PET-OMat-S (machine-learned potential) gives CoFeMnNi$_9$ [#99] an isotropic shear modulus μ (Hill approximation) of 92.59 GPa, a Hill-averaged Young's modulus of 236.2 GPa, a C$_{11}$ of 248.8 GPa, a C$_{12}$ of 137.8 GPa, a C$_{13}$ of 139.0 GPa and a C$_{33}$ of 248.9 GPa.
PET-OMat-S (machine-learned potential) gives CuPt-ordered GaP$_{0.5}$As$_{0.5}$ (at the lattice parameters of Al$_2$PAs) an isotropic shear modulus μ (Hill approximation) of 42.61 GPa, a Hill-averaged Young's modulus of 105.6 GPa, a C$_{11}$ of 130.9 GPa, a C$_{12}$ of 39.28 GPa, a C$_{13}$ of 31.21 GPa and a C$_{33}$ of 142.5 GPa.
MACE-MPA-0+D3(BJ) (machine-learned potential) predicts that CsLiNb2O6 [R3] has an isotropic shear modulus μ (Hill approximation) of 21.01 GPa, a Hill-averaged Young's modulus of 55.16 GPa, a C$_{11}$ of 141.9 GPa, a C$_{12}$ of 63.74 GPa, a C$_{13}$ of 16.31 GPa and a C$_{33}$ of 48.63 GPa.
MACE-MPA-0 (machine-learned potential) gives As$_2$CrFe [#164] (remark: doubtful: it relaxed to a cell whose proportions differ from the given one's by over 8%) an isotropic shear modulus μ (Hill approximation) of 46.40 GPa, a Hill-averaged Young's modulus of 118.6 GPa, a C$_{11}$ of 113.9 GPa, a C$_{12}$ of 58.25 GPa, a C$_{13}$ of 88.02 GPa and a C$_{33}$ of 133.9 GPa.
PET-MAD-S 1.6 (machine-learned potential) gives Sc2YN3 [I4/mmm] an isotropic shear modulus μ (Hill approximation) of 143.1 GPa, a Hill-averaged Young's modulus of 334.1 GPa, a C$_{11}$ of 356.8 GPa, a C$_{12}$ of 73.59 GPa, a C$_{13}$ of 71.91 GPa and a C$_{33}$ of 358.9 GPa.
PET-OMat-S (machine-learned potential) predicts that N-phase NaNbO$_3$ has an isotropic shear modulus μ (Hill approximation) of 43.82 GPa, a Hill-averaged Young's modulus of 114.7 GPa, a C$_{11}$ of 187.3 GPa, a C$_{12}$ of 64.98 GPa, a C$_{13}$ of 56.13 GPa and a C$_{33}$ of 171.1 GPa.
DFT-PBEsol predicts that Ba$_2$O$_6$SnZr [#123] has an isotropic shear modulus μ (Hill approximation) of 96.18 GPa, a Hill-averaged Young's modulus of 240.1 GPa, a C$_{11}$ of 286.9 GPa, a C$_{12}$ of 107.4 GPa and a C$_{13}$ of 85.19 GPa.
Measurements on BaO3Ti (Pm-3m) find a Young's modulus of 120 GPa (cubic, ceramic, above Tc), a C11 of 214 GPa (cubic), a C12 of 140 GPa (cubic) and a C44 of 119 GPa (cubic). Measurements on BaO3Ti (tetragonal, P4mm) find a shear modulus of 67 GPa (polycrystal, 293 K, isotropic average from single-crystal data). DFT-PBE gives cubic perovskite BaO$_3$Ti an isotropic shear modulus μ (Hill approximation) of 106.2 GPa, a Hill-averaged Young's modulus of 262.0 GPa, a C$_{11}$ of 282.1 GPa, a C$_{12}$ of 105.1 GPa and a C$_{44}$ of 119.9 GPa.